Simulation summary

Task: estimate the r2SCAN+rVV10 result for the V(Sb)× defect (site 3 of 4) in La4Ni3Sb8 in P-4m2 (30-atom cell).
Answer: density of states within about 0.4 eV of the Fermi energy 0.638 states/eV per atom

Q: What does PBEsol give for the V(In)× defect (5-fold site) in In5AlAs3Sb3 in Amm2 (24-atom cell)?
A: The density of states within about 0.4 eV of the Fermi energy is 0.383 states/eV per atom.

Task: estimate the HSE06 result for the (100) Y2Au2Pb surface in P4_2/mnm (15.9 Å film).
Answer: density of states within about 0.4 eV of the Fermi energy 0.441 states/eV per atom

Q: What does r2SCAN give for the Ag(Pd) defect in YPdAl5 in P4/mmm (1 in 4)?
A: The density of states within about 0.4 eV of the Fermi energy is 0.295 states/eV per atom.

Task: estimate the r2SCAN+D3(BJ) result for the Cd(Al) defect (12-fold site) in ZrCu4Al8 in C2/m (1 in 16).
Answer: density of states within about 0.4 eV of the Fermi energy 0.296 states/eV per atom

Task: estimate the AM05 result for Ir4Co5 in I4/mmm.
Answer: density of states within about 0.4 eV of the Fermi energy 1.406 states/eV per atom, spin polarisation near the Fermi level -8.15 % and maximum local spin moment 1.186 μB

Task: estimate the r2SCAN result for the S(Te) defect (next to 1 Bi and 5 Sn) in Sn4BiTe5 in I4/m (1 in 15) (remark: doubtful: the cells may differ in a second way, such as a distortion that only some of them made, so their differences needn't come from the stated change).
Answer: density of states within about 0.4 eV of the Fermi energy 0.308 states/eV per atom

Task: estimate the PBEsol result for the Sn(i)× defect in Hf2Sn2S5Te3 in Cm (36-atom cell).
Answer: density of states within about 0.4 eV of the Fermi energy 0.243 states/eV per atom

Q: What does HSE06 give for the Au(Pt) defect (site 2 of 2) in RhPt4Pd7 in P-3m1 (25% Au)?
A: The density of states within about 0.4 eV of the Fermi energy is 1.074 states/eV per atom.

Task: estimate the r2SCAN+rVV10 result for the Fe(Ti) defect in D022 TiAl3 in I4/mmm (1 in 9).
Answer: density of states within about 0.4 eV of the Fermi energy 0.411 states/eV per atom, spin polarisation near the Fermi level -0.43 %, total spin moment m_s of the cell 2.732 μB and maximum local spin moment 2.481 μB

Task: estimate the PBEsol result for Au substituting for Pd in Zr2PdAl3 in P63/mmc (1 in 6).
Answer: density of states within about 0.4 eV of the Fermi energy 0.822 states/eV per atom

Q: What does r2SCAN+SOC give for a neutral Mg-on-Au antisite in MgAu2Bi in P4/mmm (32-atom cell) (remark: doubtful)?
A: The density of states within about 0.4 eV of the Fermi energy is 0.326 states/eV per atom.

Task: estimate the r2SCAN+D3(BJ)-ATM result for a neutral O vacancy in LaY2InO in P4/mmm (30-atom cell).
Answer: density of states within about 0.4 eV of the Fermi energy 0.661 states/eV per atom

Q: What does rev-vdW-DF2 give for In3Ga3N4As2 in Cm?
A: The density of states within about 0.4 eV of the Fermi energy is 0.086 states/eV per atom.

Task: estimate the r2SCAN+SOC result for the V(Pt)× defect (next to 10 Cu and 2 Pt) in Pt3Cu7 in P-1 (30-atom cell).
Answer: density of states within about 0.4 eV of the Fermi energy 0.443 states/eV per atom

Task: estimate the r2SCAN+SOC result for Y3AlN in Pm-3m.
Answer: density of states within about 0.4 eV of the Fermi energy 0.381 states/eV per atom